DFT results

Crystal  Space group  Case  Theory  Calculated smallest direct gap [eV]  expt.
PbF2  Fm-3m  -  BLYP  4.610  band gap 5.0 eV (cubic)
Zn6GaAl3O12 (zinc gallium aluminum oxide)  Cm  (001)-plane biaxial strain: +2%  HSE06@PBE  3.269  -